First-principles data

With ωB97X-D3(BJ), we obtain for gaseous MnCp(CO)(PH3)⁻ (doublet, anion of: carbonyl(cyclopentadienyl)(phosphine)manganese) a Hirshfeld spin population on the carbonyl ligand of -0.19 and a Hirshfeld spin population on the phosphine ligand of -0.07.